r2SCAN with HSE06 band edges run on scheelite-type LuVO4 [I41/a], interstitial V, in the growth that favours it most finished: ΔE_f(q = -1) with the Fermi energy at the VBM = 5.54 eV